Computed values

transition-state theory on r2SCAN+rVV10 gives the reaction O-H* + Mo(PhEt)2 → O-Mo(PhEt)(PhEt·H)* (Mo(PhEt)2 = bis(ethylbenzene)molybdenum) on methylated amorphous SiO2 (a model of SiOCH), with 2.8 Si-CH3 and 1.4 OH per nm² (1.45 nm² cell, gas at 10 Pa) (remark: this method missed its lab check on sticking probabilities; a lower path may exist; one patch of a glass that a learned potential made; the saddle may be that of another motion; the slab may have a lower form) an Arrhenius parameter E_a for the rate constant from the adsorbed state at 250 °C of 1.42 eV, a log₁₀ of the Arrhenius prefactor for the surface reaction starting from the adsorbed state, in s⁻¹, at 250 °C of 12.9, a log10[k(250 °C)/s⁻¹] for the adsorbed precursor state reacting of -0.8, a log10 k_r (reverse reaction, k_r in s⁻¹) at 250 °C of 3.4 and a base-10 logarithm of the per-site forward rate in s⁻¹ at 250 °C, assuming no reverse reaction of -7.6.

transition-state theory on optB88-vdW//r2SCAN+rVV10 gives the reaction [C2H2N3]* + Mo(CO)6 → [C2H2N3]Mo(CO)5* + CO at a full inhibitor layer of 1,2,4-triazole (bound by triazole + NH2* → C2H2N3* + NH3; 3.4 per nm²) on amorphous Si3N4 film surface with NH2 and NH site densities of 4.3 and 4.3 nm⁻², respectively (1.16 nm² cell, gas at 10 Pa) (remark: not checked against measurements; its edge-sharing tetrahedra may be unusually reactive; one patch of a glass that a learned potential made; the slab has a lower form; with estimated vibrations) an Arrhenius parameter E_a for the rate constant from the adsorbed state at 250 °C of 1.25 eV, a log10[k(250 °C)/s⁻¹] for the adsorbed precursor state reacting of 0.9, a log10 k_r (reverse reaction, k_r in s⁻¹) at 250 °C of 6.1 and a log10 of the reaction probability per impingement at T = 250 °C of -8.9.